First-principles data

formula; symmetry; system; method; remark; result
first transition state in the aqueous cleavage of the Ga-O bond of Ga(OH)2(H2O)-OSn(OH)3 (a cluster model of an oxide of In, Ga, Zn or Sn, such as IGZO or ITO) by H2O2 (keeping its O-O bond); -; "3 further explicit waters, etchant at 1 mol/L, a path on which the metal first binds the new group; at this point: Ga-O forms and H transfer"; ωB97M-V/SMD//B3LYP-D4; -; "Ga(central)–O(leaving) Wiberg index 0.47; Wiberg bond order (WBO) of the forming gallium–oxygen bond 0.35"
oxidative addition reaction RhCl3 + SiHCl3 → RhH(SiCl3)Cl3 in the gas phase; -; -; ωB97M-V//ωB97X-D3(BJ); "this method missed its lab check on transition metals' reaction enthalpies; a ground state's spin is unsure; a species has a lower, rearranged form; the bond is only partly broken in the product"; "ΔH_rxn at 298 K -55.1 kJ/mol; Gibbs free energy of reaction at 100 °C and 1 bar 9.1 kJ/mol; Gibbs free energy of reaction at 200 °C and 1 bar 26.7 kJ/mol; Gibbs free energy of reaction at 300 °C and 1 bar 44.1 kJ/mol; Gibbs free energy of reaction at 400 °C and 1 bar 61.3 kJ/mol"
gaseous HfMeF3; -; name: trifluoro(methyl)hafnium; binary-encounter-Bethe (BEB) theory on G0W0 levels//ωB97X-D3(BJ); not checked against measurements; "peak electron-impact total ionization cross section (TICS) 10.3 Å²; electron impact energy at maximum σ_ion 96 eV"
Cu2Al3; #164; freestanding nanowire (growth direction [2-1-10], diameter 0.47 nm), wire stoichiometry Al3Cu2, 5 atoms in the 1D unit cell, temperature 300 K, axial current flow; DFT (r2SCAN); "not checked against measurements; magnetic here, unlike the bulk, perhaps spuriously; another spin state competes"; "ballistic-limit conductance (chemical potential shift Δμ = -0.2 eV) 3.96 G₀; ballistic-limit conductance (chemical potential shift Δμ = -0.1 eV) 3.75 G₀; ballistic-limit conductance (chemical potential shift Δμ = +0.1 eV) 3.08 G₀; ballistic-limit conductance (chemical potential shift Δμ = +0.2 eV) 3.79 G₀"
argutite (germanium oxide); -; Be incorporated on the Ge sublattice (Be_Ge); hybrid DFT (HSE06); -; "r_min(Be–O), charge state q = 0 1.63 Å; off-center distance of the Be dopant, charge state 0 0.51 Å; r_min(Be–O), charge state q = -1 1.68 Å; off-center distance of the Be dopant, charge state -1 0.21 Å; r_min(Be–O), charge state q = -2 1.84 Å; off-center distance of the Be dopant, charge state -2 0.03 Å"
amorphous 1:2:1 indium-gallium-zinc oxide; -; "O atom (bonded to 1 In, 1 Ga and 1 Zn; 3.24 Å from the defect) at an O vacancy (charge +2; the missing O was bonded to 1 In and 2 Ga; nearest metals In at 2.4 Å, Ga at 2.4 Å, Zn at 2.7 Å, Zn at 2.8 Å and Zn at 3.0 Å)"; HSE06 on r2SCAN geometries; "such values missed their lab check; a learned potential made the glass"; ¹⁷O quadrupole coupling constant (C_Q) -4.00 MHz
monoclinic zirconium oxide; #14; Ni incorporated on the Zr sublattice (Ni_Zr), charge +1, spin 1/2, about C1 symmetry, nucleus: Zr with 7 O at 2.04 to 2.42 Å, 2.42 Å from the atom with the most spin; PBEsol on HSE06 geometries; "hardly checked against measurements for such a metal; a lower, rearranged state exists; the isotropic part is numerically unsure by about 3 MHz; the isotropic part lacks core polarization"; ⁹¹Zr Fermi contact term A_iso 5.84 MHz
bixbyite indium sesquioxide; #206; N–Mo complex (N_O–Mo_In), charge +1, spin 1/2, on the In site with 6 O at a mean 2.19 Å, about C1 symmetry, nucleus: In with 5 O at 2.16 to 2.19 Å and 1 N at 2.40 Å, 3.31 Å from the atom with the most spin; hybrid DFT (HSE06); the isotropic part lacks core polarization; "¹¹⁵In isotropic hyperfine constant 44.6 MHz; anisotropic ¹¹⁵In hyperfine interaction constant b (A∥ = a + 2b) -0.79 MHz"
bare, unpassivated amorphous Al2O3; -; "Cl atom (bonded to Zr, and to Al of the surface; one of 2 alike) of intact adsorbed ZrCl4, areal coverage of 0.90 per square nanometer"; r2SCAN ΔSCF on r2SCAN+rVV10 geometries; "its lab check passed, but had no case like this; one small patch, and a learned potential made the glass; at best metastable, as a reacted form is lower"; BE(Cl 2p3/2) relative to E_vac of the surface prior to adsorption (single-line experimental calibration) 205.37 eV
bulk NiO; Fm-3m; etch reaction NiO(s) + 2 Htfac(g) → Ni(tfac)2(g) + H2O(g) (tfac = trifluoroacetylacetonate); r2SCAN+rVV10; another spin state is close in energy; overall energy of reaction per atom etched 0.33 eV
amorphous Ga-Zn oxide (Ga:Zn = 1:1); -; "Ga atom (bonded to 4 O; 2.64 Å from the defect) at interstitial H (charge +1; as a hydroxyl; nearest metals Zn at 2.2 Å, Ga at 2.3 Å, Zn at 2.4 Å, Zn at 2.6 Å and Ga at 2.6 Å)"; DFT (r2SCAN); "such values missed their lab check; a learned potential made the glass; the sign means little, as η is near 1"; "NQCC C_Q for Ga-71 13.0 MHz; quadrupole asymmetry parameter η 0.99"
zirconium disilicide; #63; Pt_i migration, lattice parameters ordered b > a > c; DFT (r2SCAN); not checked against measurements; "in-plane migration barrier, (010) plane 2.60 eV; Em (3D), upper bound 5.19 eV; transition-state solution energy of Pt, highest saddle, vs. elemental bulk Pt 1.89 eV"
a 4-atom Mg cluster on monolayer MoTe2; -; lowest form found, unreacted with the surface; HSE06+D3(BJ)//r2SCAN+rVV10; the same calculation in r2SCAN+rVV10 missed its lab check; "Eb = [n E_adatom/slab − E_cluster/slab − (n − 1) E_slab]/n 0.43 eV; cohesive energy per atom of the adsorbed cluster, including its bonding to the surface, vs. free atoms (positive = bound) 0.91 eV; energy required to break up into separate 2- and 2-atom clusters on the surface 0.98 eV"
ordered Hf0.5Zr0.5O2; #7; F–Al complex (F_O–Al_Zr), polar orthorhombic phase, Hf and Zr in alternate (001) planes, charge -1, spin 1/2, on the O site with 1 Hf and 2 Zr at a mean 2.11 Å, about C1 symmetry, nucleus: Al with 5 O at 1.90 to 1.98 Å and 1 F at 1.93 Å, part of the defect, 3.95 Å from the atom with the most spin; r2SCAN on HSE06 geometries; the isotropic part lacks core polarization; "²⁷Al Fermi contact coupling A_iso -0.37 MHz; axial part b of the aluminum-27 hyperfine interaction (A∥ = A_iso + 2b) -0.26 MHz"
the gas-phase oxidative addition Ni(CO)3 + PH3 → NiH(PH2)(CO)3; -; -; ωB97M-V//ωB97X-D3(BJ); -; "Eckart tunnelling factor κ at 100 °C for the highest TS 1.2; Eckart tunnelling factor κ at 200 °C for the highest TS 1.1; Eckart tunnelling factor κ at 300 °C for the highest TS 1.1; Eckart tunnelling factor κ at 400 °C for the highest TS 1.1"
diamond cubic Si; Fd-3m; Au on Si's site next to interstitial Li, net spin 2 μB at charge 0 and 1 μB at charge -1; DFT (r2SCAN); "the spin is unsure; such barriers missed their lab check, and real ones can be far lower"; Marcus hole-capture barrier, q = -1 0.83 eV
pre-reactive complex for the protonolysis reaction NbF5 + CH3CH2OH → Nb(CH3CH2O)F4 + HF in the gas phase; -; calculated as a singlet; ωB97X-D3(BJ); -; "r(Nb–F) of the scissile bond 1.88 Å; Mayer bond order of the Nb–F bond broken in the reaction 0.88; r(H–O) of the scissile bond 0.97 Å; Mayer bond order of the H–O bond broken in the reaction 0.94; Nb–O distance (bond formed in the reaction) 2.25 Å; Nb-O MBO (bond formed on reaction) 0.30"
bare Si0.5Ge0.5(100), with buckled dimers (p(2×2)); -; one impact of a neutral 15 eV Ar atom, incident along the normal, aimed at a point 0.1 Å from the highest atom, which is Ge, on a line that passes 0.09 Å from Ge at the top and 1.84 Å from Ge 1.7 Å below the top, slab at 0 K; r2SCAN molecular dynamics; "the slab is thin for this impact; one trajectory, not a mean"; Ar projectile depth at deepest penetration (from the topmost host atom, positive downward) -1.39 Å
intermediate in the aqueous cleavage of the Mo-N bond of MoO2(OH)-NHMoO2OH (a cluster model of the oxidised surface of a nitride of Mo) by HF with H3O⁺; -; "3 further explicit waters, etchant at 1 mol/L, its parts already together, a path on which the metal first binds the new group; at this point: with the bond whole and a new group other than water on the metal"; ωB97M-V/SMD//B3LYP-D4; -; "Mo(central)–N(leaving) Wiberg index 0.48; IAO atomic charge at the Mo centre 1.91 e; IAO partial charge of the leaving nitrogen atom -0.91 e; Mo-F WBO (newly formed bond) 0.60"
bare RuAl(110) surface; -; ordered monolayer of the carboxylic acid C11H5F17O2 (R-COOH → RCOO* + ½ H2, R = 1H,1H,2H,2H-perfluorodecyl), surface density 2.66 molecules per nm², 1 in each cell; rev-vdW-DF2; "this kind of calculation missed its lab check; r2SCAN+rVV10's magnetism here may be an artefact; such changes were mostly too negative"; work function shift relative to the uncoated surface -0.51 eV
bare GaN(10-10) surface; -; ordered monolayer of the sulfonic acid C10H5F17O3S (R-SO3H → RSO3* + H*, R = 1H,1H,2H,2H-perfluorodecyl, H* on a surface anion), surface density 2.43 molecules per nm², 2 in each cell; optB88-vdW on rev-vdW-DF2 geometries; not checked against measurements; monolayer formation energy per molecule from the uncoated substrate and the vapor (negative values favorable) -5.01 eV
bond-breaking step CH3CH2I* → CH3CHI* + H* on iodine-precovered rhodium (111), 5.0 I nm⁻²; -; periodic surface cell of 1.01 square nanometres; rev-vdW-DF2; "this method missed its lab check on clean surfaces' barriers; the clean surface's value is doubtful"; ΔΔE_TS (covered − clean, each vs. gas phase) 1.44 eV
boron-containing Σ = 5 (001) twist boundary in face-centred cubic Ir; -; interstitial site, solute coverage 1.35 atoms/nm²; r2SCAN + Landauer transport; "this method missed its lab check on pure metals' clean boundaries; may not be converged"; "ΔγGB (specific resistance change from the clean GB) 0.020 fΩ m²; RA product 0.624 fΩ m²; average electron reflection coefficient 55.9 %; specific Landauer conductance (per unit area) 0.8950 ×10¹⁵ S/m²"
InAl7N8; Cm; Fe on Al's site, an ordered alloy, on the 2a site with 4 N neighbours at a mean 1.91 Å, with chemical potentials relative to the elements of -0.11 eV for Fe and -3.06 eV for Al; r2SCAN with HSE06 band edges; "the defect may not keep this charge in a larger cell; an unsure finite-size correction; not checked against measurements"; formation energy in the +3 charge state with the Fermi level at the valence band maximum -0.26 eV
gas-phase ligand metathesis of bis(cyclopentadienyl)dihydridomolybdenum with TiCl4 giving chlorobis(cyclopentadienyl)hydridomolybdenum and TiHCl3; -; -; transition-state theory with Eckart tunneling on ωB97M-V//ωB97X-D3(BJ); not checked against measurements; "log10 of the fraction of collisions leading to reaction at 100 °C (high-pressure limit) -17.0; log10 of the fraction of collisions leading to reaction at 200 °C (high-pressure limit) -14.7; log10 of the fraction of collisions leading to reaction at 300 °C (high-pressure limit) -13.2; log10 of the fraction of collisions leading to reaction at 400 °C (high-pressure limit) -12.1"
transition state of the gas-phase oxidative addition IrCp + NH3 → IrH(NH2)Cp; -; reaction path with spin multiplicity 1; ωB97X-D3(BJ); -; "N-H distance (breaking bond) 1.29 Å; Mayer bond order for the N-H bond being cleaved 0.47; length of the forming Ir–N bond 2.01 Å; forming-bond Ir-N Mayer BO 0.67; length of the forming Ir–H bond 1.71 Å; forming-bond Ir-H Mayer BO 0.56"
molybdenum; #229; interstitial O paired with W substituting for Mo, supercell of 108 sites, pair distance 3.79 Å, 1 shared host neighbour, O with 4 neighbouring Mo; DFT (r2SCAN); -; "change in relaxation volume upon pair formation 0.2 Å³; largest displacement among the host lattice atoms 0.35 Å; partial charge on tungsten from Bader analysis -0.16 e; nearest W–Mo separation 2.62 Å; offset Δr(W) from the lattice site 0.04 Å; partial charge on oxygen from Bader analysis -1.26 e"
the aqueous cleavage of the Si-N bond of Si(OH)2F-NHSiH3 (a cluster model of silicon nitride) by H2F3⁻; -; 3 further explicit waters, etchant at 1 mol/L, an alternative to the lowest path found, associative path; PBE0-D3(BJ)/SMD//B3LYP-D4; "this method missed its lab check; ωB97M-V's Si-N barriers are far below those from measured etch rates"; ΔG‡(25 °C, largest rise from reactants or any earlier minimum) 46.2 kJ/mol
β-Si3N4; P63/m; C on Si's site next to a vacancy of N, on the N site with 3 Si neighbours at a mean 1.74 Å, net spin 0 μB at charge -1 and 1 μB at charge -2, in a metastable form at charge -2; DD-r2SCAN; such values missed their lab check; emission bandwidth at 0 K for hole capture by a center of charge -2 0.59 eV
reaction C6H6* → cyclo[CCHCHCHCHCH]* + H* on Si-terminated Mo3Si(110) precovered with 17.7 Si per nm²; -; periodic surface cell of 1.35 square nanometres; harmonic transition-state theory on rev-vdW-DF2; "this method missed its lab check on clean surfaces' barriers; the search may have missed a lower arrangement of the layer"; "lg(k_fwd/s⁻¹) at 200 °C 2.1; lg(k_fwd/s⁻¹) at 300 °C 3.8; lg(k_fwd/s⁻¹) at 400 °C 5.0; log10 of the reactive sticking probability at 300 °C -6.2"
S-doped AlN (P63mc, 1.39% of N sites substituted, 6.7×10²⁰ cm⁻³); -; neutral dopant superlattice, lattice fixed at the undoped r2SCAN value, Cs site, without SOC; LAK on r2SCAN geometries; not checked against measurements; "fraction of the conduction band edge state on sulfur 0.5 %; CB edge exchange splitting (minority spin minus majority spin) -0.116 eV"
α-AlF3(01-12) with a single AlF3 ad-unit; -; ligand transfer F* + SiI(CH3)3 → I* + SiF(CH3)3, which hands I to the added Al atom (originally bonded to 5 F), in-plane supercell area: 1.92 nm2; ωB97M-V//r2SCAN+rVV10; "r2SCAN+rVV10 missed its lab check on barriers; a higher saddle may lie on the way; a lower path may exist; the barrier may be largely the molecule's release from another site"; "activation energy Ea, referenced to the adsorbed state 1.75 eV; ΔETS (relative to the separated reactants) 0.74 eV; barrier for the reverse step, starting from the adsorbed products 1.47 eV"